amorphous SiO2 with 4.1×10¹⁴ OH/cm², reaction Mo(cht)(CO)3 → Mo(cht)(CO)2* + CO (Mo(cht)(CO)3 = tricarbonyl(cycloheptatriene)molybdenum) at a full inhibitor layer of bis(dimethylamino)dimethylsilane (bound by SiMe2(NMe2)2 + H* → SiC4H12N* + C2H7N; 2.1 per nm²), less one molecule per cell,, 1.45 nm² cell, gas at 10 Pa | transition-state theory on optB88-vdW//r2SCAN+rVV10 (remark: not checked against measurements; a lower path may exist; an unconfirmed saddle; one patch of a glass that a learned potential made; the reference layer relaxed to a lower form; the slab has a lower form; with estimated vibrations) | Arrhenius activation energy of the reaction from the adsorbed state (250 °C): 1.75 eV | log10 of the rate constant of the reaction from the adsorbed state in s⁻¹ (250 °C): -4.0 | log10 of the reverse rate constant in s⁻¹ (250 °C): 9.8 | log10 of the reaction probability per collision (250 °C): -14.0